Calculated properties

compound & space group & theory & hole polaron level above the VBM [eV] & stabilisation energy of the self-trapped hole relative to the delocalised hole [eV] \\
\hline
Y3ScO6 & No. 148 & r2SCAN meta-GGA & 1.46 & 0.48 \\
NaHSeO4 & P21/c & r2SCAN meta-GGA & 3.16 & 1.20 \\
RbHoO2 & No. 166 & r2SCAN meta-GGA & 1.31 & 0.47 \\
AlHF2 & No. 15 & r2SCAN meta-GGA & 4.24 & 1.69 \\